Calculated properties

| crystal | space group | theory | remark | result |
|---|---|---|---|---|
| Ca<sub>2</sub>TmGaSe<sub>5</sub> | Cmc2<sub>1</sub>, #36 | HSE06 | 4f levels left out | computed band gap 2.3 eV |
| MgAu<sub>2</sub>Ga | P6<sub>3</sub>/mmc, #194 | r²SCAN+rVV10 | - | formation energy -0.4 eV per atom |
| AgCu2SbSe4 | I-42m | r²SCAN+rVV10 | - | volume 24 Å³ per atom |
| defect chalcopyrite HgIn<sub>2</sub>Te<sub>4</sub> | I-4, #82 | r²SCAN+rVV10 | - | energy of the cheapest swap of two unlike atoms 0.19 eV |